Calculated properties

* Ba$_{2}$FeNbO$_{6}$ [#225], chlorine dopant on an oxygen site (Cl$_{O}$), 1/24 substitution: CAM-B3LYP (remark: not the ground state) total magnetic moment per cell 19 μB, maximum atom-resolved spin moment 4.110 μB
* Mg2Zn2S3Te [P3m1], neutral Zn interstitial, 32-atom cell: r2SCAN (remark: doubtful) total magnetic moment per cell 0.115 μB, maximum atom-resolved spin moment 0.028 μB
* Na$_{2}$GeO$_{3}$ [#8], neutral sodium monovacancy (V$_{Na}$), supercell size: 36 atoms: r2SCAN+rVV10 total magnetic moment per cell 1 μB, maximum atom-resolved spin moment 0.231 μB
* ilmenite-type LiNbO$_{3}$, germanium dopant on a lithium site (Ge$_{Li}$), 1/8 substitution: AM05 (remark: doubtful: the moment doesn't fit the electron count, so bands are partly filled on this k-mesh) total magnetic moment per cell 0.846 μB, maximum atom-resolved spin moment 0.106 μB
* Ba2ZnO3 [C2/c], B substituting for Zn, 1 in 4: BEEF-vdW total magnetic moment per cell 0.938 μB, maximum atom-resolved spin moment 0.051 μB
* KBiO$_{2}$ [#15], silicon dopant on a bismuth site (Si$_{Bi}$), 1/8 substitution: r2SCAN total magnetic moment per cell 1 μB, maximum atom-resolved spin moment 0.045 μB
* CrGa3 [P42/mnm], neutral Ga vacancy (2-fold site), 32-atom cell: SCAN+rVV10 (remark: doubtful) total magnetic moment per cell 3 μB, maximum atom-resolved spin moment 1.855 μB
* 2H-YCuO$_{2}$ [#194], nickel dopant on a copper site (Ni$_{Cu}$), 1/8 substitution: PBEsol total magnetic moment per cell 1.002 μB, maximum atom-resolved spin moment 0.870 μB